Computed values

Ba3Sr3As2PBr3 (Cm, monoclinic), biaxially strained by +1.2% in the (010) plane
functional: N12-SX
theoretical band gap: 2.06 eV

YScPdCu (Amm2)
functional: optB88-vdW
average DOS within approximately ±0.2 eV of the Fermi level: 0.730 states/eV per atom
average Fermi velocity: 3.591 10⁵ m/s